Within DFT (PBEsol), a (101)-oriented surface of GdAg₂ (I4/mmm) (slab thickness = 13.7 Å) is found to have a net magnetic moment μ of 2.38 μB/atom.
A (100) film of TiPdNiAu (about 8 Å thick, with silver in place of the outermost gold) was studied in r2SCAN meta-GGA, where its net magnetic moment μ equals 0.15 μB/atom.